Relaxed structures from a DFT study of Co (P63/mmc); in shear on (0001) along [2-1-10]

They can include metastable forms, forms that only their symmetry keeps from distorting, and reference structures, such as a clean host or a free molecule. Many lattices were held, and may come from another functional.

The crystal (Co, net moment 3.1 μB), relaxed in PBEsol with its shear strain held at 1.4% and its other strains free:
{"group": "C2/c", "cell": {"a": 2.457, "b": 4.257, "c": 3.97, "beta": 90.8}, "sites": [["Co", "4e", 0, 0.3335, 0.75]]}

The crystal (Co, net moment 3.1 μB), relaxed in PBEsol with its shear strain held at 3.5% and its other strains free:
{"group": "C2/c", "cell": {"a": 2.455, "b": 4.259, "c": 3.975, "beta": 92.0}, "sites": [["Co", "4e", 0, 0.3341, 0.25]]}

The crystal (Co, net moment 3.1 μB), relaxed in PBEsol with its shear strain held at 7% and its other strains free:
{"group": "C2/c", "cell": {"a": 2.449, "b": 4.269, "c": 3.991, "beta": 93.99}, "sites": [["Co", "4e", 0, 0.3367, 0.75]]}

The crystal (Co, net moment 3.2 μB), relaxed in PBEsol with its shear strain held at 10.5% and its other strains free:
{"group": "C2/c", "cell": {"a": 2.439, "b": 4.283, "c": 4.018, "beta": 95.95}, "sites": [["Co", "4e", 0, 0.3406, 0.75]]}

The crystal (Co, net moment 3.2 μB), relaxed in PBEsol with its shear strain held at 14% and its other strains free:
{"group": "C2/c", "cell": {"a": 2.427, "b": 4.3, "c": 4.052, "beta": 97.88}, "sites": [["Co", "4e", 0, 0.3456, 0.25]]}

The crystal (Co, net moment 3.2 μB), relaxed in PBEsol with its shear strain held at 17.5% and its other strains free:
{"group": "C2/c", "cell": {"a": 2.416, "b": 4.318, "c": 4.09, "beta": 99.78}, "sites": [["Co", "4e", 0, 0.3511, 0.25]]}

The crystal (Co, net moment 3.2 μB), relaxed in PBEsol with its shear strain held at 12.25% and its other strains free:
{"group": "C2/c", "cell": {"a": 2.433, "b": 4.292, "c": 4.034, "beta": 96.92}, "sites": [["Co", "4e", 0, 0.3431, 0.75]]}

The crystal (Co, net moment 3.2 μB), relaxed in PBEsol with its shear strain held at 16.18% and its other strains free:
{"group": "C2/c", "cell": {"a": 2.42, "b": 4.311, "c": 4.076, "beta": 99.07}, "sites": [["Co", "4e", 0, 0.349, 0.75]]}

The crystal (Co, net moment 3.2 μB), relaxed in PBEsol with its shear strain held at 14.87% and its other strains free:
{"group": "C2/c", "cell": {"a": 2.424, "b": 4.304, "c": 4.061, "beta": 98.36}, "sites": [["Co", "4e", 0, 0.3469, 0.25]]}

The crystal (Co, net moment 3.5 μB), relaxed in r2SCAN with its shear strain held at 1.4% and its other strains free:
{"group": "C2/c", "cell": {"a": 2.468, "b": 4.279, "c": 4.016, "beta": 90.8}, "sites": [["Co", "4e", 0, 0.3338, 0.25]]}

The crystal (Co, net moment 3.5 μB), relaxed in r2SCAN with its shear strain held at 3.5% and its other strains free:
{"group": "C2/c", "cell": {"a": 2.462, "b": 4.289, "c": 4.022, "beta": 92.0}, "sites": [["Co", "4e", 0, 0.3358, 0.25]]}

The crystal (Co, net moment 3.5 μB), relaxed in r2SCAN with its shear strain held at 7% and its other strains free:
{"group": "C2/c", "cell": {"a": 2.451, "b": 4.307, "c": 4.04, "beta": 93.99}, "sites": [["Co", "4e", 0, 0.3394, 0.75]]}

The crystal (Co, net moment 3.6 μB), relaxed in r2SCAN with its shear strain held at 14% and its other strains free:
{"group": "C2/c", "cell": {"a": 2.42, "b": 4.361, "c": 4.116, "beta": 97.85}, "sites": [["Co", "4e", 0, 0.3497, 0.75]]}

The crystal (Co, net moment 3.5 μB), relaxed in r2SCAN with its shear strain held at 8.75% and its other strains free:
{"group": "C2/c", "cell": {"a": 2.445, "b": 4.318, "c": 4.054, "beta": 94.97}, "sites": [["Co", "4e", 0, 0.3415, 0.75]]}

The crystal (Co, net moment 3.6 μB), relaxed in r2SCAN with its shear strain held at 12.25% and its other strains free:
{"group": "C2/c", "cell": {"a": 2.429, "b": 4.343, "c": 4.093, "beta": 96.9}, "sites": [["Co", "4e", 0, 0.3463, 0.25]]}

The crystal (Co, net moment 3.6 μB), relaxed in r2SCAN with its shear strain held at 11.37% and its other strains free:
{"group": "C2/c", "cell": {"a": 2.434, "b": 4.335, "c": 4.082, "beta": 96.42}, "sites": [["Co", "4e", 0, 0.3448, 0.25]]}

The crystal (Co, net moment 3.5 μB), relaxed in r2SCAN with its shear strain held at 10.5% and its other strains free:
{"group": "C2/c", "cell": {"a": 2.438, "b": 4.328, "c": 4.071, "beta": 95.94}, "sites": [["Co", "4e", 0, 0.3435, 0.25]]}

The crystal (Co, net moment 3.3 μB), relaxed in RPBE with its shear strain held at 1.4% and its other strains free:
{"group": "C2/c", "cell": {"a": 2.516, "b": 4.359, "c": 4.072, "beta": 90.8}, "sites": [["Co", "4e", 0, 0.3335, 0.25]]}

The crystal (Co, net moment 3.3 μB), relaxed in RPBE with its shear strain held at 3.5% and its other strains free:
{"group": "C2/c", "cell": {"a": 2.513, "b": 4.362, "c": 4.077, "beta": 92.0}, "sites": [["Co", "4e", 0, 0.3343, 0.75]]}

The crystal (Co, net moment 3.3 μB), relaxed in RPBE with its shear strain held at 7% and its other strains free:
{"group": "C2/c", "cell": {"a": 2.506, "b": 4.374, "c": 4.095, "beta": 93.99}, "sites": [["Co", "4e", 0, 0.3372, 0.25]]}

The crystal (Co, net moment 3.3 μB), relaxed in RPBE with its shear strain held at 10.5% and its other strains free:
{"group": "C2/c", "cell": {"a": 2.495, "b": 4.391, "c": 4.122, "beta": 95.95}, "sites": [["Co", "4e", 0, 0.3414, 0.25]]}

The crystal (Co, net moment 3.4 μB), relaxed in RPBE with its shear strain held at 17.5% and its other strains free:
{"group": "C2/c", "cell": {"a": 2.469, "b": 4.433, "c": 4.199, "beta": 99.77}, "sites": [["Co", "4e", 0, 0.3515, 0.25]]}

The crystal (Co, net moment 3.3 μB), relaxed in RPBE with its shear strain held at 12.25% and its other strains free:
{"group": "C2/c", "cell": {"a": 2.489, "b": 4.4, "c": 4.139, "beta": 96.92}, "sites": [["Co", "4e", 0, 0.3436, 0.25]]}

The crystal (Co, net moment 3.4 μB), relaxed in RPBE with its shear strain held at 15.75% and its other strains free:
{"group": "C2/c", "cell": {"a": 2.476, "b": 4.421, "c": 4.177, "beta": 98.83}, "sites": [["Co", "4e", 0, 0.3486, 0.75]]}

The crystal (Co, net moment 3.3 μB), relaxed in RPBE with its shear strain held at 14% and its other strains free:
{"group": "C2/c", "cell": {"a": 2.483, "b": 4.41, "c": 4.157, "beta": 97.88}, "sites": [["Co", "4e", 0, 0.3459, 0.25]]}
